Within r2SCAN+rVV10, C16H20BrN (space group P21) is found to have an electron density of states mass of 6.6 m_e, an effective density of conduction states at 300 K of 4.2e+20 per cm³, a distance to the next conduction band of 0.00 eV, a hole mass of 17 m_e, a hole density of states mass of 13 m_e and an effective density of valence states at 300 K of 1.2e+21 per cm³.
orthorhombic AuCe2P3 (space group Pnma, orthorhombic) was studied in r2SCAN, where its net magnetic moment equals 0.3 μB/atom.
monoclinic O5SZr (space group C2/c, monoclinic) was studied in r2SCAN, where its distance to the next valence band equals 0.02 eV.
Within r2SCAN, tetragonal Ac2CoFe3Si4 (space group P-4m2, tetragonal) is found to have a resistivity times mean free path along worst axis of 37.6 ×10⁻¹⁶ Ω m².
monoclinic AlCsP2S5Se2 (space group C2, monoclinic) was studied in r2SCAN+rVV10 shifted to the HSE06 gap, where its refractive index at long wavelengths equals 2.26, its electronic permittivity equals 5.12, its refractive index at 589 nm equals 2.38, its birefringence at long wavelengths equals 0.162, its birefringence at 589 nm equals 0.216 and its Abbe number equals 13.
orthorhombic CaLaNO (space group Pbcm, orthorhombic) was studied in r2SCAN, where its quadrupole coupling size (La) equals 68.2 MHz, its highest NQR line (La) equals 13.7 MHz, its field gradient Vzz (O) equals 1.72 ×10²¹ V/m², its field gradient's asymmetry (O) equals 0.31, its quadrupole coupling size (O) equals 1.06 MHz and its highest NQR line (O) equals 0.313 MHz.
tetragonal Cu2F8GdTl (space group I422, tetragonal) was studied in r2SCAN shifted to the HSE06 gap, where its refractive index at 589 nm (across c) equals 1.64 and its refractive index at 589 nm (along c) equals 1.66.
Within r2SCAN, HfMnAu6 (space group C2/m) is found to have a resistivity times mean free path along worst axis of 20.7 ×10⁻¹⁶ Ω m² and a spin polarisation of current of 9 %.
Within r2SCAN+rVV10, FrCuO (space group Cmcm) is found to have a mean Bader charge (Fr) of 0.80 e, a mean Bader charge (Cu) of 0.41 e and a mean Bader charge (O) of -1.22 e.
monoclinic CuNiSe3 (space group C2/m, monoclinic) was studied in r2SCAN, where its plasma frequency equals 2.93 eV, its rms Fermi velocity equals 4.28 ×10⁵ m/s, its resistivity times mean free path equals 25.8 ×10⁻¹⁶ Ω m², its lowest plasma frequency equals 1.96 eV, its highest plasma frequency equals 3.45 eV and its resistivity times mean free path along best axis equals 18.3 ×10⁻¹⁶ Ω m².
Within r2SCAN, monoclinic Ga3Ru4Zr2 (space group C2/m, monoclinic) is found to have a magnetisation of 0.027 T and a spin polarisation at Fermi level of 51 %.
Within r2SCAN+rVV10, C14H17NO6S (space group P-1) is found to have a nearest neighbours (H–O) of 1.01 Å, a nearest neighbours (H–N) of 1.02 Å, a nearest neighbours (C–H) of 1.08 Å, a nearest neighbours (C–O) of 1.23 Å, a nearest neighbours (C–C) of 1.34 Å and a nearest neighbours (O–S) of 1.43 Å.
Within r2SCAN+rVV10, Cd4Te3S (space group Pmm2) is found to have a mean Bader basin volume (Cd) of 23.5 Å³, a mean Bader basin volume (Te) of 43.4 Å³ and a mean Bader basin volume (S) of 31.2 Å³.
Zr2SnP (space group R3m) was studied in r2SCAN, where its states at the Fermi level equals 0.46 per eV per atom.
Within r2SCAN+rVV10, monoclinic CsRbSSe2Si (space group C2/m, monoclinic) is found to have a band centre from the valence band top (filled shells, Se 4p) of -1.14 eV, an electrons per atom (filled shells, S 3p) of 4.7 and a band centre from the valence band top (filled shells, S 3p) of -2.87 eV.
C6H18MnN4Se3Sn (space group P-1) was studied in r2SCAN+rVV10, where its field gradient Vzz (Mn) equals 3.17 ×10²¹ V/m², its field gradient's asymmetry (Mn) equals 0.55, its quadrupole coupling size (Mn) equals 25.3 MHz, its highest NQR line (Mn) equals 7.21 MHz, its field gradient Vzz (Sn) equals -11.0 ×10²¹ V/m² and its field gradient's asymmetry (Sn) equals 0.96.
Within r2SCAN+U, tetragonal Ba2MoNpO6 (space group I4/m, tetragonal) is found to have a net magnetic moment of 0.0 μB/atom.
Within r2SCAN+rVV10, hexagonal Ca6PdSb2 (space group P-62m, hexagonal) is found to have a formation energy of -0.8 eV/atom.
Ba3YSe4 (space group Cmmm) was studied in r2SCAN+rVV10, where its nearest neighbours (Y–Se) equals 2.95 Å and its nearest neighbours (Ba–Se) equals 3.19 Å.
Within r2SCAN+rVV10, Ta2NiTe6 (space group C2/m) is found to have a reflectance (450 nm) of 37 %, a reflectance (550 nm) of 38 %, a reflectance (633 nm) of 42 % and a reflectance (650 nm) of 42 %.
monoclinic As4Hf2Ni2Rh2Zr (space group Pm, monoclinic) was studied in r2SCAN, where its electrons per atom (filled shells, Hf 5d) equals 3.1, its band centre from the Fermi level (filled shells, Hf 5d) equals -2.97 eV, its electrons per atom (filled shells, Zr 4d) equals 3.1, its band centre from the Fermi level (filled shells, Zr 4d) equals -2.83 eV, its electrons per atom (filled shells, Ni 3d) equals 8.9 and its band centre from the Fermi level (filled shells, Ni 3d) equals -2.15 eV.
Ba2Ni2ClF7 (space group P21/m) was studied in r2SCAN+U, where its mean Bader charge (Ba) equals 1.73 e, its mean Bader charge (Ni) equals 1.44 e, its mean Bader charge (Cl) equals -0.73 e and its mean Bader charge (F) equals -0.80 e.
tetragonal AlCoCuSe4 (space group P4122, tetragonal) was studied in r2SCAN, where its field gradient Vzz (Cu) equals -1.17 ×10²¹ V/m², its field gradient's asymmetry (Cu) equals 0.81, its quadrupole coupling size (Cu) equals 6.20 MHz, its highest NQR line (Cu) equals 3.42 MHz, its field gradient Vzz (Co) equals -0.82 ×10²¹ V/m² and its field gradient's asymmetry (Co) equals 0.51.
rhombohedral I6Li2NaNp (space group R3, rhombohedral) was studied in r2SCAN+rVV10 shifted to the HSE06 gap, where its refractive index at 589 nm (across c) equals 1.97 and its refractive index at 589 nm (along c) equals 1.99.